Computed values

The reaction [C2H3O2]* + Mo(NMe2)4 → NMe2* + [C2H3O2]Mo(NMe2)3 (Mo(NMe2)4 = tetrakis(dimethylamido)molybdenum) at a full inhibitor layer of acetic acid (bound by AcOH + NH2* → C2H3O2* + NH3; 4.3 per nm²), less one molecule per cell, on amorphous Si₃N₄ with 4.3×10¹⁴ cm⁻² NH₂ and 4.3×10¹⁴ cm⁻² NH (surface cell area 1.16 nm², p = 10 Pa) was studied in transition-state theory on optB88-vdW//r²SCAN+rVV10 (remark: not checked against measurements; an unconfirmed saddle; its edge-sharing tetrahedra may be unusually reactive; one patch of a glass that a learned potential made; the slab has a lower form; with estimated vibrations), where its log10 of the net rate per site in s⁻¹ at 150 °C, for this reaction in the absence of competing ones equals -20.7, its log10 of the net rate per site in s⁻¹ at 250 °C, for this reaction in the absence of competing ones equals -17.7 and its log10 of the net rate per site in s⁻¹ at 350 °C, for this reaction in the absence of competing ones equals -15.6.
Within BEEF-vdW on rescaled rev-vdW-DF2 geometries, Ge-substituted IrSi(011) (Si-terminated, one Si → Ge, site depth 2.7 Å) (axes chosen so that b < a < c) (remark: the same calculation in rev-vdW-DF2 missed its lab check on pure metals) is found to have a substitution energy E_sub (Ge on the Si site, elemental solid reference states) of 0.88 eV and an energy change on moving the impurity to this site from an equivalent site 4.5 Å below the surface of -0.02 eV.
Within rev-vdW-DF2, the reaction Ru(dmbd)(CO)3(g) + 3 H2(g) → Ru(s) + 2 C2H4(g) + 3 CO(g) + 2 CH4(g) (dmbd: 2,3-dimethylbutadiene) (remark: this method missed its lab check, putting depositions too far uphill) is found to have an electronic energy of reaction of 1.76 eV, a reaction free energy ΔG(T = 200 °C, pi = 1 bar for each gas) of -0.50 eV, a reaction free energy ΔG(T = 300 °C, pi = 1 bar for each gas) of -1.00 eV and a reaction free energy ΔG(T = 400 °C, pi = 1 bar for each gas) of -1.48 eV.
A calcium–fluorine divacancy (VCa–VF) in cubic calcium difluoride (most stable geometry for each charge state) was studied in HSE06 (remark: not checked against measurements), where its lowest diagonal component of the elastic dipole tensor in its principal axes, for charge state -1 and a Fermi level at the valence band edge (positive if it swells the crystal) equals 4.3 eV, its middle of the three eigenvalues of the elastic dipole P, charge state q = -1, Fermi level pinned at the VBM, P > 0 for expansion equals 6.1 eV and its elastic dipole tensor, max. principal value (q = -1, EF at VBM, > 0 for expansion) equals 6.1 eV.
Within harmonic transition-state theory on rev-vdW-DF2, the dissociation step *CH₃N(C)CH₂CH₂N(C)CH₂ → *CH₃N(C)CH₂CH₂NC + *CH₂ on the (110) facet of CoAl terminated by both Al and Co (remark: this method missed its lab check on barriers) is found to have a log10(kf/s⁻¹) at 200 °C of 4.9, a log10(kf/s⁻¹) at 300 °C of 6.3, a log10(kf/s⁻¹) at 400 °C of 7.4 and a log10 kb (s⁻¹ per site, unit coverages) at 300 °C of -0.2.
Within PBEsol on rescaled r²SCAN geometries, O at an interstitial site (Oᵢ) in Ti (titanium) in P6₃/mmc, No. 194 (lowest-energy site, O coordinated by 6 Ti, relative to gas-phase O₂) (remark: the same calculation in r2SCAN missed its lab check on heats of solution) is found to have a solution energy without ZPE correction of -5.84 eV and a solution energy including r2SCAN zero-point energy of -5.80 eV.
N at an interstitial site (Nᵢ) in corundum (aluminium oxide) (charge -1, atom: N with 1 O at 1.50 Å and 3 Al at 1.84 to 1.90 Å, part of the defect) was studied in r²SCAN ΔSCF (remark: such values missed their lab check), where its N 1s BE shift referenced to the nitrogen-on-oxygen defect with charge -1 equals 2.03 eV, its N 1s BE shift due to initial-state effects, relative to the N-on-O defect at q = -1 equals 1.90 eV and its final-state component of the N 1s CLS (vs. N_O with q = -1) equals 0.13 eV.
Within rev-vdW-DF2 with spin-orbit coupling, monolayer GaS supported by a polar CuInP₂S₆ monolayer (√3×√3 on 1×1, 30° twist, polar layer lattice-matched by strain, its polarization P directed away from GaS, contact at its Cu-free surface) (remark: not checked against measurements) is found to have a valence band offset (VBO) of GaS measured upward from the polar layer's valence band edge of 0.158 eV, a valence band maximum of GaS relative to the vacuum level below the polar layer of -5.941 eV, a CBO (GaS CBM minus polar-layer CBM) of 1.169 eV and a GaS conduction band edge position versus the vacuum level outside the polar layer's bottom surface of -3.530 eV.
An O atom (bonded to 3 Ga; 2.81 Å from the defect) at an O vacancy holding one H (charge +1; as H on metal; the missing O was bonded to 3 Ga; nearest metals Ga at 1.8 Å, Ga at 2.0 Å, Ga at 2.0 Å, Zn at 3.2 Å and Ga at 3.4 Å) in amorphous GaZnO_x (Ga/Zn = 5/1) was studied in HSE06 on r²SCAN geometries (remark: such values missed their lab check; a learned potential made the glass; includes a lasting rearrangement of the glass), where its C_Q (e²qQ/h) of ¹⁷O equals 5.38 MHz.
gaseous HfH(NMe2) (name: (dimethylamido)hydridohafnium) was studied in ωB97M-V//ωB97X-D3(BJ) (remark: the spin-orbit correction may lower a closed shell slightly too much), where its ΔE_elec(triplet − singlet) equals 0.58 eV.
An O atom (bonded to 2 In, 1 Ga and 1 Zn; 3.47 Å from the defect) at an O vacancy (charge 0; the missing O was bonded to 2 In and 2 Zn; nearest metals Zn at 1.6 Å, In at 1.9 Å, In at 2.2 Å, Zn at 2.4 Å and In at 3.5 Å) in amorphous multicomponent oxide with In, Ga and Zn cations in a mole ratio of 2:1:1 was studied in LAK on r²SCAN geometries (remark: such values missed their lab check; a learned potential made the glass), where its C_Q (e²qQ/h) of ¹⁷O equals -3.46 MHz.
Within rev-vdW-DF2, the band of the antisymmetric stretch of H bonded to two Si (one mode per cell) at the reacting site after the step SiH2Cl* → SiH* + HCl(g) (at two bonded surface atoms (Si-SiH2Cl and Si-H)) on Si(110) with adsorbed H covering the rest of the surface (cell covering 1.3 square nanometres) (remark: not checked against measurements; the product may have lower forms) is found to have an infrared band strength per cell for out-of-plane polarisation of 54 km/mol.
the splitting of surface-bound BH into adsorbed boron and hydrogen atoms on Co(0001) was studied in optB88-vdW//rev-vdW-DF2 (remark: not checked against measurements), where its reaction energy with each species adsorbed separately equals 0.33 eV.
Aluminum as a solute on the (100) face of Cu (copper) in Fm3̄m, No. 225 (Al adsorbed on the terrace of unreconstructed stepped (9 1̄ 1), with 11.4 Å terraces and step edges parallel to [011], one adatom every 7.6 Å along the step direction) was studied in PBEsol, where its height h above the ideal (unrelaxed) terrace equals 1.62 angstrom and its shortest Al-Cu interatomic distance equals 2.43 angstrom.
Within PBEsol, As substituting for Si at the coincidence interface of C54 TiSi2(001) with Ta-terminated WC-type TaN(0001) (one solute atom per 1.38 nm², matched at 7:19 surface cells, rotated by 4.2°, TaN strained by -1.2% and -1.8%, with a the shortest axis and c the longest) (remark: the same calculation in r2SCAN missed its lab check; an idealized interface, with no sites tried inside the TaN; the conductor would break within itself first) is found to have a Rice-Wang change in work of separation per solute atom, solute on the TaN fracture surface (negative if embrittling) of -1.03 eV.
one He atom on freestanding N-doped porous graphene (one C₆ ring removed, N substituting for the 6 rim atoms) was studied in HSE06-D3(BJ) on r²SCAN+rVV10 geometries (remark: r2SCAN+rVV10 missed its lab check on the few such cases measured; partly strain, at r2SCAN+rVV10's lattice constant), where its energy at the top of the permeation barrier, measured from the gas-phase level equals 0.051 eV and its permeation barrier height E(TS) − E(physisorbed) equals 0.081 eV.
Within transition-state theory on rev-vdW-DF2//r²SCAN+rVV10 (no better than guessing on published processes), the initial uptake of WCl5 with no inhibitor on bare Cu(111) versus amorphous SiO2 with 4.1 OH per nm² (precursor at 10 Pa) (remark: this method missed its lab check on sticking probabilities; first steps on ideal surfaces, not a film's selectivity; one patch of a glass that a learned potential made; the slab has a lower form; this approach missed its lab check on selectivity; uptake on Cu(111) may be too high) is found to have a log10 uptake rate on Cu(111) minus log10 uptake rate on SiO₂ at 250 °C of 1.3.
the gas-phase ion-pair formation e⁻ + Ta(NtBu)(NEt2) → Ta(NEt2)⁻ + NtBu⁺ (rearranged) + e⁻ was studied in B2GP-PLYP-D3(BJ)//ωB97X-D3(BJ) (remark: not checked against measurements), where its thermodynamic threshold (T = 0 K) equals 12.24 eV.
Within PBEsol on r²SCAN+rVV10 geometries, a B1-MgO/B1-BeO (001) superlattice (layer thicknesses of 5 and 1 cation planes, no external stress, P21 phase, pseudocubic a ≤ b) (remark: not checked against measurements; functionals give different space groups) is found to have an avg. Mg Born effective charge (BEC, aa component) of 1.97 e, a site-averaged b-axis Born effective charge of magnesium of 1.97 e, a mean magnesium Born dynamical charge along c of 1.95 e, an avg. Be Born effective charge (BEC, aa component) of 1.66 e, a site-averaged b-axis Born effective charge of beryllium of 1.89 e and a mean beryllium Born dynamical charge along c of 2.12 e.
An O atom (bonded to 4 Zn at 1.97 to 2.02 Å) in amorphous In-Zn oxide (In:Zn = 1:2) (defect-free, quenched sample 1) was studied in HSE06 on r²SCAN geometries (remark: such values missed their lab check; a learned potential made the glass), where its C_Q (e²qQ/h) of ¹⁷O equals 2.73 MHz.
the N-terminated (101̄1) surface of epsilon-phase TaN containing one Cu-on-Ta point defect at a depth of 0.9 Å was studied in rev-vdW-DF2, where its Cu height above the topmost atoms of the clean surface equals -1.20 angstrom, its Cu displacement from the ideal lattice site equals 0.39 angstrom, its distance between Cu and the closest N atom equals 2.01 angstrom, its Bader charge of the copper atom equals 0.19 e and its Δr_max (host atoms) equals 1.18 angstrom.
Within r²SCAN+rVV10, an S atom (bonded to 2 C, and to W of the surface) of intact adsorbed thiophene on bare W(110) surface (0.88 nm⁻² coverage) (remark: at best metastable, as a reacted form is lower) is found to have a length of the S–C bond of 1.81 angstrom, an adsorbate–surface S–W bond length of 2.47 angstrom and a vertical position with respect to the top non-H surface atom prior to adsorption of 2.3 angstrom.
Within rev-vdW-DF2, COH on Si-terminated RhSi(011) (MnP prototype, axes b < a < c) (remark: this method missed its lab check) is found to have a formation energy relative to CH₄(g), H₂O(g) and H₂(g) of 2.57 eV.
the gas-phase dissociative electron attachment e⁻ + Se(NMe2)2 → Se(NMe2)⁻ + NMe2 was studied in CCSD(T)//ωB97X-D3(BJ) (remark: not checked against measurements), where its thermodynamic threshold (T = 0 K) equals 0.41 eV.